DFT results

Within HSE, a Ge vacancy near the interface of SiO2 on Si0.75Ge0.25(001) strained to Si (7.7 Å into the Si0.75Ge0.25 from interface 1, at a site bonded to 1 Ge + 3 Si) (remark: one site in one model; one charge is only metastable; this method missed its lab check) is found to have a vertical level above valence band of Si0.75Ge0.25 (charge +1 to 0) of 0.15 eV, a relaxation energy after the vertical transition (charge +1 to 0) of 0.16 eV, a vertical level above valence band of Si0.75Ge0.25 (charge 0 to +1) of -0.38 eV, a relaxation energy after the vertical transition (charge 0 to +1) of 0.37 eV and a mass-weighted displacement ΔQ between the charge states (+1/0) of 7.1 amu^½ Å.
Within HSE, a Si vacancy close to the interface of a Si₀.₇₅Ge₀.₂₅ epilayer pseudomorphically strained to Si(001) (Si side of interface 1, 4.8 Å in, site bound to 4 Si) (remark: one site in one model; this method missed its lab check) is found to have a vertical level above valence band of Si0.75Ge0.25 (charge 0 to -1) of 0.69 eV, a relaxation energy after the vertical transition (charge 0 to -1) of 0.22 eV, a vertical level above valence band of Si0.75Ge0.25 (charge -1 to 0) of 0.32 eV, a relaxation energy after the vertical transition (charge -1 to 0) of 0.15 eV and a mass-weighted displacement ΔQ between the charge states (0/-1) of 3.5 amu^½ Å.